{"formula": "cubic HfO₂", "sg": "Fm3̄m, #225", "xc": "r²SCAN", "remark": "doubtful: it includes the strain energy of another functional's geometry", "energy relative to the Pca21 structure [meV/atom]": 75.27}